Simulation summary

* Sr2CaPbO (P4/mmm): PBE+D3(BJ) volume per atom 25.6 Å³/atom
* Mg2AsI (R3m), (11-20) surface, 4.4 Å film: PET-OMAD-S (machine-learned potential) γ_surf 0.30 J/m2
* ordered W0.5Mo0.5N(11-20) surface (P3m1), 7.3 Å slab: PBE γ_surf 1.25 J/m2
* NbNiSi (F-43m), (110) surface, 6.0 Å film: PBEsol γ_surf 2.12 J/m2
* ordered Cd0.5Hg0.5S0.5Se0.5(11-20) surface (R3m), 6.5 Å slab: LDA (remark: doubtful: it includes the strain energy of another functional's geometry) γ_surf 0.46 J/m2
* In4Ga2PAs5 (Cm): PW91 (remark: doubtful: it includes the strain energy of another functional's geometry) ΔH_f -0.26 eV/atom
* SnS2 (I-42d), (110) surface, 8.7 Å film: rVV10 E_vac − E_CBM 5.16 eV; vs measured: SnS2 (P-3m1): electron affinity = 4.16 eV (single crystal, 300 K, slight surface contamination, possible band bending, XPS and IPES)
* MoNbSe4 (P-6m2), substitutional Cl impurity at the Se site (next to 3 Nb), Cl doping level: 25%: SCAN (remark: doubtful: the average over energy may be far from the value at the Fermi level itself, and can even change the other way) average DOS within approximately ±0.4 eV of the Fermi level 0.017 states/eV per atom